formula  symmetry  case  theory  remark  result
T-phase (P42/nmc) Hf₀.₅Zr₀.₅O₂ (101) film with 2 layers of metal ions and vacuum on both sides  -  indices based on a 3.6 × 3.6 × 5.2 Å unit cell, layered Hf/Zr ordering, 4 adsorbed H₂O per face, 45 Å² surface cell  LDA on r2SCAN+rVV10 geometries  the same calculation in r2SCAN+rVV10 missed its lab check  γ_surf (mean of both faces, relative to the crystal and free H2O at 0 K) -0.67 J m⁻²; [E(slab + n H₂O) − E(bare slab) − n E(H₂O)]/n -1.449 eV
Rh2 Si1 (100) surface  Pnma, #62  outer planes as cut: Rh/Rh/Rh/Si at depths of 0.0/0.3/1.0/1.3 Å, axes: 5.5 × 3.9 × 7.4 Å  rev-vdW-DF2  not checked against measurements  γ_surf (at mid-range chemical potentials) 2.68 J m⁻²; γ_surf (Si-poor limit) 2.55 J m⁻²; γ_surf (Si-rich limit) 2.81 J m⁻²
HfSi  Pnma  (111) surface, outer planes as cut: Hf/Si/Hf/Hf at depths of 0.0/0.1/0.4/0.7 Å, axes: 6.9 × 3.8 × 5.2 Å  r2SCAN+rVV10//rev-vdW-DF2  not checked against measurements  γ_surf (at mid-range chemical potentials) 2.52 J m⁻²
free-standing (211) slab of antipolar orthorhombic (Pbca) HfO₂ with 5 cation layers  -  Miller indices referred to a 10.0 × 5.2 × 5.0 Å cell, 8 H₂O adsorbed per 89 Å² surface cell on each side  r2SCAN on r2SCAN+rVV10 geometries  the same calculation in r2SCAN+rVV10 missed its lab check  γ_surf (mean of both faces, relative to the crystal and free H2O at 0 K) -0.29 J m⁻²; [E(slab + n H₂O) − E(bare slab) − n E(H₂O)]/n -1.165 eV
16-cation-layer rutile (P42/mnm) GeO₂(001) slab in vacuum  -  no adsorbates  r2SCAN on r2SCAN+rVV10 geometries  not checked against measurements  γ_surf (mean of both faces) 2.31 J m⁻²; energy above the bulk P42/mnm rutile phase 349.1 meV per cation; absolute vacuum-level difference between the two surfaces 0.00 eV
a free-standing (001) film of 7 cation layers cut from rutile (P42/mnm) SnO2  -  bare  one-shot HSE06 on r2SCAN+rVV10 orbitals and geometries  not checked against measurements  γ_surf (mean of both faces) 2.08 J m⁻²; energy above the bulk P42/mnm rutile phase 836.5 meV per cation
scandium monosilicide (111) surface  Cmcm, #63  outer planes as cut: Si/Sc/Sc/Si at depths of 0.0/0.1/0.7/0.9 Å, axes: 4.0 × 9.9 × 3.7 Å  RPBE//rev-vdW-DF2  not checked against measurements  γ_surf 1.09 J m⁻²
free-standing brookite TiO₂(100) slab with 6 cation layers  -  indexed with a = 9.2 Å, b = 5.4 Å, c = 5.1 Å, O adatoms in a peroxo configuration, 1 per 28 Å² cell on each face  one-shot HSE06 on r2SCAN+rVV10 orbitals and geometries  not checked against measurements  γ_surf (mean of both faces, relative to the crystal and free O2 at 0 K) 1.36 J m⁻²; energy to add oxygen from O₂ to the adsorbate-free film as peroxide, per added atom (negative if downhill) 0.673 eV; ionisation energy change ΔIE from the bare film (bulk band-edge reference, two-face average) 0.09 eV